Simulation summary

r2SCAN on r2SCAN+rVV10 geometries gives a C atom (in C5H14InO; bonded to 3 H and In; one of 2 alike) of reacted InMe2(OiPr) (turned into C5H14InO (with H from the slab, on O)) on OH-terminated α-cristobalite SiO2(101) bearing 4.9 single Si–OH groups per square nanometer (coverage 0.61 × 10¹⁴ cm⁻²) (remark: other products may be lower) a ground-state q_Bader(C) of -0.40 e, a Bader atomic charge q(C) in the core-hole final state, hole charge counted of -1.21 e and a number of electrons gained by the adsorbate on core-hole formation from Bader analysis, which overestimates the charge transfer of 0.09.
r2SCAN on r2SCAN+rVV10 geometries gives a C atom (bonded to H and 2 C; one of 3 alike) of intact adsorbed pyridine on bare monoclinic HfO2(-111) (coverage 0.76 per nm²) a ground-state q_Bader(C) of 0.01 e, a Bader atomic charge q(C) in the core-hole final state, hole charge counted of -1.24 e, a number of electrons gained by the adsorbate on core-hole formation from Bader analysis, which overestimates the charge transfer of 0.14 and a CLS_max − CLS_min for C 1s over like atoms (initial state) of 0.33 eV.
r2SCAN on r2SCAN+rVV10 geometries gives a C atom (bonded to 2 H and 2 C; one of 2 alike) of intact adsorbed tricarbonyl(1,3-cyclohexadiene)ruthenium on bare Mo(110) (coverage 0.89 per nm²) a ground-state q_Bader(C) of 0.02 e and a CLS_max − CLS_min for C 1s over like atoms (initial state) of 0.09 eV.
r2SCAN on r2SCAN+rVV10 geometries gives a C atom (bonded to H and 2 C; one of 3 alike) of intact adsorbed pyridine on clean (100) surface of silicon with p(2×2) ordering of buckled dimers (coverage 0.85 × 10¹⁴ cm⁻²) (remark: less sure, as electrons probably drifted into a level that the hole pulls down) a Bader atomic charge q(C) in the core-hole final state, hole charge counted of -1.23 e and a number of electrons gained by the adsorbate on core-hole formation from Bader analysis, which overestimates the charge transfer of 0.47.
r2SCAN on r2SCAN+rVV10 geometries gives a C atom (in CH3; bonded to 3 H, and to 3 Ru of the surface) of reacted AlMe2(OiPr) (split into C4H10AlO (on Ru) and CH3 (on Ru)) on bare Ru(0001) surface (coverage 0.99 × 10¹⁴ cm⁻²) (remark: other products may be lower) a ground-state q_Bader(C) of -0.38 e, a Bader atomic charge q(C) in the core-hole final state, hole charge counted of -1.21 e and a number of electrons gained by the adsorbate on core-hole formation from Bader analysis, which overestimates the charge transfer of 0.70.
r2SCAN on r2SCAN+rVV10 geometries gives a C atom (bonded to 3 H and C; C-C 1.49 Å) of intact adsorbed acetone on a-Al2O3 with OH coverage of 7.2 nm⁻² (coverage 0.90 × 10¹⁴ cm⁻²) (remark: one small patch, and a learned potential made the glass; the surface is metastable, as it has a lower form) a ground-state q_Bader(C) of -0.04 e, a Bader atomic charge q(C) in the core-hole final state, hole charge counted of -1.12 e and a number of electrons gained by the adsorbate on core-hole formation from Bader analysis, which overestimates the charge transfer of 0.13.